Computed values

We ran r²SCAN+U on the (010) surface of NbVO4 (C2/m) (ending in NbVO4 over NbVO4, from the bulk band edges) and found that its ionization energy is 5.11 eV.

When the orthorhombic Ag3VSe2S2(010) surface (Cmm2) (top layer half a plane of Ag, then S, from the bulk band edges) is calculated with r²SCAN+rVV10, the ionization energy is 6.37 eV.

We ran r²SCAN+rVV10 on the (010) surface of MgZn2Te3 (Cc) (ending in MgZnTe2 over ZnTe, from the bulk band edges) and found that its ionization energy is 5.57 eV.

We ran HSE06 on the (021) surface of LaCoB3O7 (Cmme) (ending in O over 2 Co, from the bulk band edges) and found that its ionization energy is 6.31 eV.

We ran HSE06 on the (100) surface of cubic BAs (F-43m) (ending in half a plane of As over B, from the bulk band edges) and found that its ionization energy is 5.31 eV.

We ran r²SCAN+rVV10 on the rhombohedral RbTbS2(0001) surface (R-3m) (top layer half a plane of Rb, then S, from the bulk band edges) (remark: 4f levels left out) and found that its ionization energy is 1.88 eV.

When the triclinic ZnInGaTeSe3(001) surface (P1) (top layer half a plane of Te, then Se, from the bulk band edges) is calculated with HSE06, the ionization energy is 6.29 eV.

When the orthorhombic Ba2PtO3(110) surface (Immm) (top layer O, then Ba2PtO2, from the bulk band edges) is calculated with r2SCAN, the ionization energy is 3.89 eV.

When the chalcopyrite AgAlS2(101) surface (top layer S, then Al, from the bulk band edges) is calculated with HSE06, the ionization energy is 6.96 eV.

We ran HSE06 on the orthorhombic In2GeS4(001) surface (Pnma) (top layer S, then S, from the bulk band edges) and found that its ionization energy is 6.13 eV.

When the tetragonal Ba2TeF2(101) surface (I4/mmm) (top layer Ba, then F, from the bulk band edges) is calculated with HSE06, the ionization energy is 2.83 eV.

We ran r²SCAN+rVV10 on the (221) surface of AgGaTeS (Cc) (ending in AgS over AgGa2Te2S, from the bulk band edges) and found that its ionization energy is 5.43 eV.